DFT results

Calculations on the reaction Si-CH3 + NH3 → Si-NH2 + CH4 of one molecule with one Si-CH3 bond in porous OSG (SiCOH) with CH3/Si = 2/3 (Si₂₇C₁₈O₄₅H₅₄ cell) (scissile bond of 1.84 Å chosen to give a low-energy transition structure, attacked Si center bearing 3 O and 1 C, departing C bearing 3 H and 1 Si, angled 109°, 112° and 112° from that bond) with r²SCAN on r²SCAN+rVV10 geometries (remark: barely checked against measurements; the glass is a bond-switching model; probably about 0.2 eV too low, to judge by coupled cluster on molecules) yield a transition-state energy relative to the gas-phase molecule and pristine glass of 2.11 eV and an energy barrier relative to the most stable pre-reaction complex at the bond of 2.28 eV.